According to r2SCAN, Zr11Ni8 (No. 71) has a net moment of 0.00 μB/atom.
At the r²SCAN+rVV10 level, TcO3F (No. 4) shows a net moment of 0.00 μB/atom.